Computed values

aminated monoclinic HfO2(001), with 3.8 bridging NH2 and 3.8 bridging OH per nm², after replacing 1.9 NH2 per nm² by Br, 1.05 nm² cell by r²SCAN+rVV10 (remark: a rebuilt layer, which a real surface needn't reach; the starting surface has a lower form) -> q_Br from Bader charge analysis, averaged over added Br with 1 Hf in the first coordination shell -0.69 e, ⟨d(Br–Hf)⟩ for added Br bonded to 1 Hf 2.646 Å
aqueous conversion of [Ce(OH)3(H2O)4]⁺ (pentagonal bipyramidal, singlet) to [Ce(OH)3(H2O)3]⁺ (octahedral, singlet), water gained or lost referenced to the liquid by ωB97M-V/SMD//B3LYP-D4 with 12 explicit outer waters and a learned potential's vibrations (remark: not checked against measurements; unsure by about 10 kJ/mol) -> standard Gibbs energy change at 25 °C 32.0 kJ/mol
bond scission in SiClI3* yielding SiI3* + Cl* on Si-terminated TiSi(210) (axes chosen so that b < c < a) by harmonic transition-state theory on RPBE//rev-vdW-DF2 (remark: an adsorbate has partly split; an earlier saddle may be higher; it probably has a faster way to split; no saddle was found on the path) -> log10 of the forward rate constant in s⁻¹ at 200 °C 7.0, log10 of the forward rate constant in s⁻¹ at 300 °C 8.1, log10 of the forward rate constant in s⁻¹ at 400 °C 9.0, 300 °C reverse rate constant per site at unit coverages, log10(k/s⁻¹) 3.5
Zn-site Mg near the a-HfO2/a-InGaZn4O7 interface, within non-crystalline InGaZn4O7, 2.3 Å from interface no. 1 by r²SCAN (remark: one site in one model; shallow levels aren't counted) -> Fermi-level-independent charge state in the band gap of amorphous InGaZn4O7 0.00 e
an adlayer of atomic H on Si-terminated hexagonal MoSi2(10-11), 1.07 nm² cell by optB88-vdW//rev-vdW-DF2 (remark: not checked against measurements; the surface itself rearranges) -> mean energy of formation per adsorbate from H2(g) at 23.4 per nm² -0.03 eV
InGaZnO4 (space group P2/m), vacancy of Ga, with its cations ordered, net spin 0 μB at charge -1 and 1 μB at charge -2, in a metastable form at charge -1 by HSE06 (remark: one charge is never the lowest (negative U); the same atoms are lower as another defect; a lower electronic state was found) -> configuration-coordinate difference ΔQ between the q = -1 and q = -2 equilibrium geometries 3.19 amu^½ Å, largest shift in atomic position between the relaxed -1 and -2 charge states 0.19 Å
the reaction C2H2* + O* → CHC* + OH* on Rh(211) by RPBE//rev-vdW-DF2 (remark: not checked against measurements) -> reaction energy relative to isolated adsorbed species, without coadsorbate interactions -0.58 eV
amorphous In-Ga oxide (In:Ga = 3:1), In atom (neighbours O at 2.06, 2.13, 2.16, 2.20, 2.30 and 2.32 Å; nearest metal Ga at 3.04 Å; 4.37 Å from the defect) at an O vacancy (charge +1; the missing O was bonded to 1 In and 2 Ga; nearest metals Ga at 1.7 Å, In at 2.1 Å, Ga at 2.4 Å, Ga at 2.7 Å and Ga at 3.5 Å) by LAK on r²SCAN geometries (remark: a learned potential made the glass; this form is never the stable one in HSE06) -> s-projected atomic spin population (PAW sphere) 0.002 electrons, p spin population ρp inside the atom's PAW sphere 0.000 electrons, d-orbital spin population in the atom's PAW sphere 0.000 electrons